Computed values

| formula | case | theory | remark | result |
|---|---|---|---|---|
| a-HfO2 (6.7 OH/nm²) | reaction O-H* + Ru(tmm)(CO)3 → O-Ru(CO)3(tmm·H)* (Ru(tmm)(CO)3 = tricarbonyl(trimethylenemethane)ruthenium) at a full inhibitor layer of acetylacetone (enol) (bound by Hacac + OH* → C5H7O2* + H2O; 3.3 per nm²), in-plane cell area 1.19 nm² | HSE06-D3(BJ)//r2SCAN+rVV10 | not checked against measurements; a surface atom is drawn up, over an unknown barrier; one patch of a glass that a learned potential made | ΔE_r for forming the adsorbed products from the non-interacting reactants 2.01 eV |
| Al at the Σ13 (510) symmetric tilt boundary with a [001] tilt axis in bcc molybdenum | substituted for Mo, areal solute concentration 3.95 atoms/nm² | r²SCAN | the solute changed the boundary's structure | minimum Al-Mo internuclear distance 2.59 Å; minimum Al–Al separation 3.15 Å; dilation normal to the GB plane relative to the clean GB -0.13 Å |
| shorted capacitor of monoclinic (P21/c) HfO2 (001) between Ti-ended TiN(111) electrodes | 8 cation planes thick, clamped to the polar phase's lattice, twofold axis a along the polar phase's long axis, rock-salt TiN strained to fit the film, abrupt single-domain model | TASK on r2SCAN+rVV10 geometries | the same calculation in HSE06 missed its lab check | Schottky barrier for electrons, averaged over the two electrodes 0.89 eV; p-type SBH (average of both contacts) 4.55 eV |
| antipolar Pbca phase of Hf0.25Zr0.75O2 with uncompensated oxygen vacancies at 1.56% of the oxygen sites | stress-free, Zr24Hf8O63 SQS supercell, one configuration | HSE06 on r2SCAN+rVV10 geometries | not checked against measurements | theoretical bandgap (counting any defect levels) 2.4 eV |
| Si(100)-2×1 surface saturated with H–Si–Si–OH dimers, all oriented the same way within a row | F atom (in C4F5; bonded to C; F-C 1.36 Å) of reacted hexafluorobutadiene (split into C4F5 (on Si) and F (on Si)), surface coverage 0.85 nm⁻² | HSE06 ΔSCF on r2SCAN+rVV10 geometries | its lab check passed, but had no case like this; other products may be lower | F 1s BE (vs. E_vac of the adsorbate-free surface, one-point calibration to experiment) 691.77 eV |
| TiO2 in the rutile structure with Si occupying 1 of the Ti sites in 8 formula units | coherent (110) epilayer on IrO2 substrate, SG Cm, ideal rutile crystal axes (a ≤ b) | GGA-PBEsol | the same calculation in PBEsol on the r2SCAN+rVV10 structure missed its lab check; for one orientation of the dopants | ion-clamped dielectric constant in the a direction 6.80; high-frequency dielectric constant along b 6.80; optical permittivity ε_∞ along c 6.86 |
| beta-Si3N4 | O–P defect pair (O_N–P_Si), lowest-energy structure taken separately for each charge | r²SCAN | the pair may not be bound; not checked against measurements | lowest principal value of the force dipole tensor at defect charge q = +2, Fermi level at the top of the valence band (positive when it dilates the crystal) -6.5 eV; median eigenvalue of P_ij for q = +2 and E_F = E_v (positive = lattice expansion) -4.6 eV; highest principal component of the elastic dipole tensor, P_max (charge state +2, Fermi level at the valence band maximum, positive for expansion of the host) -2.9 eV |
| aqueous oxidation of the Ge-Si bond of Ge(SiH3)(OH)2-SiH3 (a cluster model of SiGe) by peracetic acid with HF | stepwise oxidation by 1 molar preassociated etchant with 3 added explicit waters | ωB97M-V/C-PCM//B3LYP-D4 | this method missed its lab check; ωB97M-V's barriers for Ge and SiGe are far above those from measured etch rates | ΔG‡(25 °C, largest rise from reactants or any earlier minimum) 84.8 kJ/mol; log10 of the Eyring rate constant per bond (s⁻¹) at 25 °C and 1 M preassociated etchant -2.1 |
| dried a-SiO2 with strained, exposed Si atoms and 1.4 free OH groups per nm² | surface O atom (bonded to Si, and to Hf of the adsorbate; 0.9 Å below the adsorbate-free surface's top heavy atom; one of 3 alike) beside reacted Hf(NEtMe)4 (split into C6H16HfN2 (on O and Si) and 2 × C3H8N (on Si)), surface coverage 0.69 nm⁻² | r2SCAN ΔSCF on r2SCAN+rVV10 geometries | its lab check passed, but had no case like this; one small patch, and a learned potential made the glass; the surface is metastable, as it has a lower form; other products may be lower | O 1s BE (vs. E_vac of the adsorbate-free surface, one-point calibration to experiment) 536.30 eV; O 1s core-level shift with respect to the substrate line -1.87 eV; initial-state term of ΔE_B(O 1s) relative to the substrate line -1.10 eV; final-state (screening) contribution to the O 1s binding energy shift from the substrate line -0.77 eV |
| a-InGaZnO4 (cooling rate 270 K/ps) | O atom (bonded to 3 Ga; 2.98 Å from the defect) at an O vacancy holding one H (charge -1; as H on metal; the missing O was bonded to 1 In, 1 Ga and 2 Zn; nearest metals Ga at 1.9 Å, In at 2.2 Å, Zn at 2.2 Å, Zn at 2.7 Å and Zn at 3.6 Å) | HSE06 on r2SCAN geometries | such values missed their lab check; a learned potential made the glass; it may ionize in a larger cell; metals trap two of the electrons, and in HSE06 such forms are almost never as stable as charge +1 | C_Q (e²qQ/h) of ¹⁷O 5.23 MHz |
| clean W(110) | reaction HfCp2Me2 → Hf(C5H5)2Me* + Me* (HfCp2Me2 = bis(cyclopentadienyl)dimethylhafnium) at a full inhibitor layer of butanal (bound by butanal → C4H7O* + ½ H2; 4.0 per nm²), in-plane cell area 1.48 nm² | r2SCAN+rVV10 | other bonds change too; the inhibitors move aside, over an unknown barrier | partial charge of the reacting W atom at the transition state from Bader analysis 0.42 e; partial charge of the reacting Hf atom at the transition state from Bader analysis 2.12 e; partial charge of the reacting C atom at the transition state from Bader analysis -0.46 e |
| suspended 6-cation-layer-thick TiO2 membrane cut parallel to the (001) plane of anatase (I41/amd) | 3 adsorbed H2O per face in a 2×2 cell (57 Å²) | r2SCAN+rVV10 | not checked against measurements; these methods wrongly put other TiO2 phases below rutile | 0 K formation energy E_f relative to bulk rutile (P42/mnm) and H2O(g) 65.0 meV per cation; energy of the parent bulk crystal relative to bulk rutile (P42/mnm) -4.3 meV per cation |